Calculated properties

amorphous In-Ga-Zn oxide (In:Ga:Zn = 1:1:2), In atom (bonded to 4 O and 1 H; to 5 O without the defect; 2.07 Å from the defect) at an O vacancy holding one H (charge +1; as H on metal; the missing O was bonded to 1 In, 1 Ga and 1 Zn; nearest metals Ga at 1.6 Å, In at 2.1 Å, Zn at 2.4 Å, Zn at 3.2 Å and Zn at 3.3 Å) by LAK on r2SCAN geometries (remark: such values missed their lab check, which had only other elements; a learned potential made the glass) → QCC C_Q for In-115 300 MHz
amorphous InGaZnO4, In atom (bonded to 6 O; 3.66 Å from the defect) at an O vacancy (charge 0; the missing O was bonded to 2 Ga and 1 Zn; nearest metals Ga at 2.3 Å, Zn at 2.7 Å, Ga at 3.1 Å, Ga at 3.2 Å and Zn at 3.5 Å) by DFT-r2SCAN (remark: such values missed their lab check, which had only other elements; a learned potential made the glass; includes a lasting rearrangement of the glass) → QCC C_Q for In-115 170 MHz, electric field gradient asymmetry parameter 0.32
amorphous In-Ga-Zn-O (In:Ga:Zn = 3:1:2), In atom (bonded to 6 O; to 5 O without the defect; 3.66 Å from the defect) at interstitial H (charge +1; as a hydroxyl; nearest metals In at 2.6 Å, In at 2.6 Å, In at 2.7 Å, In at 3.1 Å and In at 3.3 Å) by HSE06 on r2SCAN geometries (remark: such values missed their lab check, which had only other elements; a learned potential made the glass) → QCC C_Q for In-115 337 MHz
amorphous In-Ga-Zn-O (In:Ga:Zn = 4:1:1), In atom (bonded to 5 O; 3.54 Å from the defect) at interstitial H (charge -1; as a hydroxyl; nearest metals Ga at 2.5 Å, Zn at 2.7 Å, In at 2.7 Å, Zn at 3.1 Å and In at 3.2 Å) by HSE06 on r2SCAN geometries (remark: such values missed their lab check, which had only other elements; a learned potential made the glass; it may ionize in a larger cell; metals trap two of the electrons, and in HSE06 such forms are almost never as stable as charge +1) → QCC C_Q for In-115 -251 MHz